Simulation summary

| Compound | Case | Theory | Remark | Result |
|---|---|---|---|---|
| interstitial N atom beneath the Ru(10-10) surface | N adlayer at 10.1 at./nm² (7 at./cell), most weakly held atom buried at its energetically preferred site no more than 2.15 Å down, rest of the layer still on the surface | rev-vdW-DF2 | metastable, as a structure with another adatom moved lies lower | N z-coordinate relative to the top atoms of the clean slab (positive towards vacuum) -0.85 Å; minimum N–Ru interatomic distance 1.91 Å; distance between N and its nearest N neighbour in the adsorbed layer 3.20 Å; q<sub>Bader</sub>(N) -0.95 e |
| subsurface interstitial N under the stepped Ir(211) surface | the most weakly bound atom of an adsorbed layer of 5.5 N atoms/nm² (4 per cell), with the others left on the surface, most stable site 2.15 to 4.3 Å deep | rev-vdW-DF2 | - | N z-coordinate relative to the top atoms of the clean slab (positive towards vacuum) -2.97 Å; minimum N–Ir interatomic distance 1.91 Å; distance between N and its nearest N neighbour in the adsorbed layer 4.24 Å; q<sub>Bader</sub>(N) -0.81 e |
| N absorbed interstitially just under the Al-terminated Al<sub>3</sub>Ti(110) surface | least tightly bound of 4 adsorbed N per cell (5.7 per nm²), incorporated at its most favorable site 2.15 to 5 Å into the slab, with the others kept on the surface | rev-vdW-DF2 | - | N z-coordinate relative to the top atoms of the clean slab (positive towards vacuum) -2.66 Å; minimum N–Al interatomic distance 1.96 Å; minimum N–Ti interatomic distance 2.00 Å; distance between N and its nearest N neighbour in the adsorbed layer 2.78 Å; q<sub>Bader</sub>(N) -2.25 e |
| transition-state structure for N diffusing into RuAl(100) (Al termination) | weakest-bound N_ads of 4 per cell (5.6 atoms nm⁻²), between its minimum-energy sites on the surface and in the first 2.15 Å below, coadsorbates staying on the surface | rev-vdW-DF2 | the saddle leads to a state with another adatom moved | N z-coordinate relative to the top atoms of the clean slab (positive towards vacuum) -0.14 Å; minimum N–Ru interatomic distance 1.92 Å; distance between N and its nearest N neighbour in the adsorbed layer 2.94 Å; q<sub>Bader</sub>(N) -1.26 e |
| N in place of one Sc atom in the top plane of the Sc-terminated ScSi(010) surface | axes c < a < b, N relaxes off the site | rev-vdW-DF2 | metastable, as the impurity lies lower away from the site | N z-coordinate relative to the top atoms of the clean slab (positive towards vacuum) -0.26 Å; N off-centering distance 1.87 Å; minimum N–Si interatomic distance 1.82 Å; minimum N–Sc interatomic distance 2.05 Å; q<sub>Bader</sub>(N) -2.01 e; maximum host-atom displacement 0.23 Å |
| transition state for diffusion of N into the Si-terminated hexagonal MoSi2(10-11) surface | weakest-bound N_ads of 7 per cell (9.8 atoms nm⁻²), between its minimum-energy sites on the surface and in the first 2.15 Å below, coadsorbates staying on the surface | rev-vdW-DF2 | the layer reconstructs the surface, and other reconstructions may be lower; a whole plane shifted sideways, so it may depend on the slab's size; the highest saddle may be that of a move along the surface | N z-coordinate relative to the top atoms of the clean slab (positive towards vacuum) 0.79 Å; minimum N–Si interatomic distance 1.71 Å; distance between N and its nearest N neighbour in the adsorbed layer 2.76 Å; q<sub>Bader</sub>(N) -2.23 e |